Computed values

Task: estimate the DFT (PBEsol) result for MoReO₆ (No. 99).
Answer: density of states within about 0.2 eV of the Fermi level 0.165 states/eV per atom

Task: estimate the DFT (PBEsol) result for NiPtFe₂ (No. 47).
Answer: density of states within about 0.2 eV of the Fermi level 0.631 states/eV per atom, mean Fermi velocity 4.088 10⁵ m/s, spin polarisation near the Fermi level -41.42 % and largest spin moment on one atom 2.688 μB

Task: estimate the DFT (PBEsol) result for SnMoS₃Se (No. 6).
Answer: density of states within about 0.2 eV of the Fermi level 0.332 states/eV per atom

Q: What does DFT (PBE) give for MoB₂ (molybdenum diboride) (No. 194)?
A: The density of states within about 0.2 eV of the Fermi level is 0.209 states/eV per atom.

Task: estimate the DFT (PBE) result for CuNi (No. 187) (remark: doubtful).
Answer: density of states within about 0.2 eV of the Fermi level 0.865 states/eV per atom and spin polarisation near the Fermi level -25.41 %

Q: What does PW91 give for V₂LiNaSe₄ (No. 10)?
A: The density of states within about 0.2 eV of the Fermi level is 0.924 states/eV per atom, the spin polarisation near the Fermi level is 99.98 % and the largest spin moment on one atom is 2.171 μB.

Q: What does PW91 give for antifluorite magnesium plumbide (under uniaxial strain of +3% in the [001] direction, other dimensions fixed)?
A: The density of states within about 0.2 eV of the Fermi level is 0.116 states/eV per atom, the energy relative to the unstrained cell is 4.426 meV/atom and the uniaxial stress, positive in tension is 1.487 GPa.

Task: estimate the DFT-LDA result for PbFe₂SrO₆ (No. 123) (at a pressure of 4 GPa).
Answer: density of states within about 0.2 eV of the Fermi level 0.350 states/eV per atom, spin polarisation near the Fermi level -8.86 % and largest spin moment on one atom 2.414 μB